ZnMgSe2 (space group R3m) by PBEsol -> static dielectric constant 8.8
Zn3MgS2Se2 (space group Amm2) by PBEsol -> static dielectric constant 9.1
RbO2Cl (space group Cmcm), on the lattice of KO2Cl by PBEsol -> static dielectric constant 6.9
NbTaSr2O7 (space group Cm) by r2SCAN -> static dielectric constant 10.9
TlK2RbBr4 (space group P2/m), +2.4% biaxial strain in the (001) plane by r2SCAN -> static dielectric constant 8.1
ZrHf3Ba4O12 (space group P4/mmm) by r2SCAN -> static dielectric constant 42.7
zinc-blende ZnSe (space group F-43m) by LDA (remark: doubtful) -> static dielectric constant 10.1 [experimental value: static permittivity 9.2 (zincblende)]
RbSnP (space group P3m1) by PBEsol (remark: doubtful) -> static dielectric constant 12.3
orthorhombic MgGeN2 by r2SCAN -> static dielectric constant 8.7
vacancy-ordered double perovskite TiRb2Br6 by r²SCAN+D3(BJ) -> static dielectric constant 8.0
In2LiNaTe4 (space group I-4) by PBEsol -> static dielectric constant 9.6
Cs2TeCl4Br2 (space group I4/mmm) by PBEsol -> static dielectric constant 8.0
GaInSSe2 (space group Cc), -1.5% biaxial strain in the (010) plane by r2SCAN -> static dielectric constant 10.9
Mo2YLaN6 (space group Pm) by r2SCAN -> static dielectric constant 24.5
Sc4InN5 (space group I4/m) by PBEsol -> static dielectric constant 42.9
2H-SiC (space group P63mc) by PBEsol -> static dielectric constant 10.7 [experimental value: SiC (phase not stated): static permittivity 9.66 (single crystal, 300 K)]